First-principles data

ZnEt2 adsorbed on chlorinated monoclinic HfO2(-111), with 2.3 terminal Cl and 6.9 bridging Cl per nm², adsorbed as the whole molecule, 0.76 per square nanometre; r²SCAN+rVV10; shortest nonbonded Zn···Cl distance between adsorbate Zn and surface Cl: 3.17 Å